First-principles data

Q: What does r2SCAN give for Ag on Zn's site next to Na on Zn's site in wurtzite ZnO [P63mc] (remark: a level of Na_Zn may be missing)?
A: The complex binding energy (energy released on pairing) for (Ag_{Zn}–Na_{Zn})^{×} from Ag_{Zn}^{•} + Na_{Zn}′ is 0.43 eV, the complex binding energy (energy released on pairing) for (Ag_{Zn}–Na_{Zn})′ from Ag_{Zn}^{×} + Na_{Zn}′ is 0.15 eV and the complex binding energy (energy released on pairing) for (Ag_{Zn}–Na_{Zn})′′ from Ag_{Zn}′ + Na_{Zn}′ is -0.47 eV.

Q: What does HSE06 give for a B_{Al}-H_{i} pair in wurtzite AlN [P6_3mc]?
A: The complex binding energy (energy released on pairing) for (B_{Al}–H_{i})^{•} from B_{Al}^{×} + H_{i}^{•} is 1.52 eV and the complex binding energy (energy released on pairing) for (B_{Al}–H_{i})′ from B_{Al}^{×} + H_{i}′ is 0.12 eV.

Q: What does HSE06 give for an Al_{Hf}-F_{i} pair in monoclinic HfO2 (remark: Al_Hf–F_i(0) can rearrange into a lower defect; Al_Hf–F_i can rearrange into a lower defect; the host may rearrange around F_i(0); F_i can rearrange into a lower defect)?
A: The complex binding energy (energy released on pairing) for neutral defects is 2.14 eV.

Task: estimate the HSE06 result for a V_{N}-V_{Si} pair in beta-Si3N4 (remark: v_Si can rearrange into a lower defect).
Answer: complex binding energy (energy released on pairing) for (V_{N}–V_{Si})^{••} from V_{N}^{••} + V_{Si}^{×} 3.87 eV, complex binding energy (energy released on pairing) for (V_{N}–V_{Si})^{•} from V_{N}^{•} + V_{Si}^{×} 3.54 eV, complex binding energy (energy released on pairing) for (V_{N}–V_{Si})^{×} from V_{N}^{•} + V_{Si}′ 3.76 eV, complex binding energy (energy released on pairing) for (V_{N}–V_{Si})′ from V_{N}^{•} + V_{Si}′′ 4.14 eV and complex binding energy (energy released on pairing) for (V_{N}–V_{Si})′′′ from V_{N}′ + V_{Si}′′ 5.18 eV

Q: What does HSE06 give for a Mg_{B}-V_{B} pair in hexagonal BN (remark: Mg_B–v_B(-3) may not be converged; Mg_B–v_B can rearrange into a lower defect; v_B can rearrange into a lower defect)?
A: The complex binding energy (energy released on pairing) for (Mg_{B}–V_{B})′′′ from Mg_{B}′ + V_{B}′′ is 0.86 eV.

Q: What does HSE06 give for a Cl_{C}-Si_{C} pair in 4H-SiC?
A: The complex binding energy (energy released on pairing) for EF at the VBM is -0.26 eV, the complex binding energy (energy released on pairing) for EF at midgap is 0.04 eV, the complex binding energy (energy released on pairing) for EF at the CBM is -0.06 eV and the complex binding energy (energy released on pairing) for neutral defects is -0.07 eV.

Q: What does r2SCAN give for an O_{As}-V_{Al} pair in zincblende AlAs [F-43m] (remark: v_Al can rearrange into a lower defect)?
A: The complex binding energy (energy released on pairing) for (O_{As}–V_{Al})^{•} from O_{As}^{•} + V_{Al}^{×} is 1.33 eV, the complex binding energy (energy released on pairing) for (O_{As}–V_{Al})^{×} from O_{As}^{•} + V_{Al}′ is 2.01 eV, the complex binding energy (energy released on pairing) for (O_{As}–V_{Al})′ from O_{As}^{•} + V_{Al}′′ is 2.32 eV and the complex binding energy (energy released on pairing) for (O_{As}–V_{Al})′′ from O_{As}^{•} + V_{Al}′′′ is 2.63 eV.

Q: What does HSE06 give for an Al_{Zr}-Ga_{Hf} pair in ordered Hf0.5Zr0.5O2 [Pc] (ordered alloy phase) (remark: the host may rearrange around Al_Zr–Ga_Hf(+1); the host may rearrange around Al_Zr(+1); the host may rearrange around Ga_Hf(+1))?
A: The complex binding energy (energy released on pairing) for Fermi level at the host's own trapped hole's level is 1.14 eV.

Q: What does HSE06 give for a C_{O}-F_{O} pair in bixbyite In2O3?
A: The complex binding energy (energy released on pairing) for (C_{O}–F_{O})^{•••} from C_{O}^{••} + F_{O}^{•} is -0.27 eV, the complex binding energy (energy released on pairing) for (C_{O}–F_{O})^{•} from C_{O}^{••} + F_{O}^{•} + 2 e⁻ is 0.12 eV and the complex binding energy (energy released on pairing) for (C_{O}–F_{O})′ from C_{O}^{••} + F_{O}^{•} + 4 e⁻ is 0.27 eV.

Q: What does r2SCAN give for a F_{O}-N_{O} pair in rhombohedral perovskite LaAlO3 (remark: the host may rearrange around F_O–N_O(+3); the host may rearrange around N_O(+2))?
A: The complex binding energy (energy released on pairing) for (F_{O}–N_{O})^{•••} from F_{O}^{•} + N_{O}^{••} is -0.17 eV.

Q: What does HSE06 give for a La_{Zr}-La_{Zr} pair in monoclinic ZrO2 (remark: the host may rearrange around La_Zr–La_Zr(+2); the host may rearrange around La_Zr(+2))?
A: The complex binding energy (energy released on pairing) for Fermi level at the host's own trapped hole's level is 0.54 eV.

Task: estimate the HSE06 result for a Ge_{Si}-Ni_{i} pair in Si-I (remark: Ge_Si–Ni_i(+1) is lower with its parts further apart).
Answer: complex binding energy (energy released on pairing) for EF at the VBM -0.07 eV

Q: What does HSE06 give for a Cl_{O}-Zr_{Ga} pair in β-Ga2O3 [C2/m]?
A: The complex binding energy (energy released on pairing) for Fermi level at the host's own trapped hole's level is -0.80 eV, the complex binding energy (energy released on pairing) for EF at midgap is -0.80 eV, the complex binding energy (energy released on pairing) for EF at the CBM is -0.80 eV and the complex binding energy (energy released on pairing) for neutral defects is -0.80 eV.

Q: What does HSE06 give for Li on Zn's site next to Si on Ga's site in InGaZnO4 [P2/m] (an ordered alloy)?
A: The complex binding energy (energy released on pairing) for (Li_{Zn}–Si_{Ga})^{•} from Li_{Zn}^{×} + Si_{Ga}^{•} is 0.24 eV and the complex binding energy (energy released on pairing) for (Li_{Zn}–Si_{Ga})^{×} from Li_{Zn}′ + Si_{Ga}^{•} is 0.45 eV.

Task: estimate the PBE0 result for a F_{O}-V_{O} pair in α-quartz GeO2 [P3_121] (remark: F_O–v_O(+3) may not be converged).
Answer: complex binding energy (energy released on pairing) for (F_{O}–V_{O})^{•••} from F_{O}^{•} + V_{O}^{••} -0.45 eV

Task: estimate the HSE06 result for a Si_{Ga}-Sn_{In} pair in CuAu-type In0.5Ga0.5As (ordered alloy phase).
Answer: complex binding energy (energy released on pairing) for EF at the VBM -0.27 eV, complex binding energy (energy released on pairing) for EF at midgap -0.27 eV, complex binding energy (energy released on pairing) for EF at the CBM -0.27 eV and complex binding energy (energy released on pairing) for neutral defects -0.27 eV

Q: What does HSE06 give for a S_{P}-Se_{P} pair in zincblende InP [F-43m]?
A: The complex binding energy (energy released on pairing) for EF at the VBM is -0.28 eV, the complex binding energy (energy released on pairing) for EF at midgap is -0.28 eV, the complex binding energy (energy released on pairing) for EF at the CBM is -0.28 eV and the complex binding energy (energy released on pairing) for neutral defects is -0.28 eV.

Q: What does HSE06 give for an In_{Ga}-N_{i} pair in wurtzite GaN (remark: In_Ga–N_i(-1) is lower with its parts further apart)?
A: The complex binding energy (energy released on pairing) for (In_{Ga}–N_{i})′ from In_{Ga}^{×} + N_{i}′ is -0.28 eV.

Task: estimate the r2SCAN result for a Ga_{Ge}-F_{i} pair in α-Ge.
Answer: complex binding energy (energy released on pairing) for (Ga_{Ge}–F_{i})^{×} from Ga_{Ge}′ + F_{i}^{•} 0.71 eV and complex binding energy (energy released on pairing) for (Ga_{Ge}–F_{i})′′ from Ga_{Ge}′ + F_{i}′ -0.27 eV

Q: What does HSE06 give for a V_{Hf}-H_{i} pair in zircon-type HfSiO4?
A: The complex binding energy (energy released on pairing) for (V_{Hf}–H_{i})′ from V_{Hf}′′ + H_{i}^{•} is 2.64 eV.

Task: estimate the r2SCAN result for As on Si's site next to As on Si's site in alpha-quartz SiO2 [P3221].
Answer: complex binding energy (energy released on pairing) for (As_{Si}–As_{Si})^{••} from As_{Si}^{•} + As_{Si}^{•} -1.09 eV

Task: estimate the HSE06 result for Cl on O's site next to a vacancy of Al in α-Al2O3 [R-3c] (remark: Cl_O–v_Al(+3) can rearrange into a lower defect; Cl_O–v_Al can rearrange into a lower defect; v_Al(+3) can rearrange into a lower defect; the host may rearrange around v_Al(+3); v_Al can rearrange into a lower defect).
Answer: complex binding energy (energy released on pairing) for EF at the VBM 2.51 eV

Q: What does r2SCAN give for a F_{O}-Ge_{La} pair in A-La2O3?
A: The complex binding energy (energy released on pairing) for (F_{O}–Ge_{La})^{••} from F_{O}^{•} + Ge_{La}^{•} is 0.28 eV and the complex binding energy (energy released on pairing) for (F_{O}–Ge_{La})^{×} from F_{O}^{•} + Ge_{La}′ is 0.36 eV.

Q: What does HSE06 give for an O_{As}-Te_{As} pair in zincblende GaAs [F-43m] (remark: the host may rearrange around O_As–Te_As(0))?
A: The complex binding energy (energy released on pairing) for EF at midgap is 0.26 eV and the complex binding energy (energy released on pairing) for neutral defects is 1.30 eV.